Computed values

amorphous InGaZnO_x (In/Ga/Zn molar ratio 4/1/1), O atom (bonded to 3 In; 3.09 Å from the defect) at an O vacancy holding two H (charge +2; as one H on metal and a hydroxyl; the missing O was bonded to 3 In and 1 Zn; nearest metals Zn at 1.9 Å, In at 2.1 Å, In at 2.2 Å, In at 2.4 Å and In at 3.6 Å)
functional: LAK on r²SCAN geometries
remark: such values missed their lab check; a learned potential made the glass
¹⁷O quadrupolar coupling constant C_Q: 4.48 MHz

non-crystalline InGaZnO4 formed by cooling at 270 kelvin per picosecond, O atom (bonded to 1 Ga and 3 Zn; 3.22 Å from the defect) at an O vacancy holding one H (charge -1; as H on metal; the missing O was bonded to 2 In and 1 Ga; nearest metals Zn at 1.5 Å, In at 1.9 Å, Zn at 2.1 Å, Zn at 2.6 Å and Ga at 3.0 Å)
functional: LAK on r²SCAN geometries
remark: such values missed their lab check; a learned potential made the glass; metals trap two of the electrons, and in HSE06 such forms are almost never as stable as charge +1; includes a lasting rearrangement of the glass
¹⁷O quadrupolar coupling constant C_Q: -2.18 MHz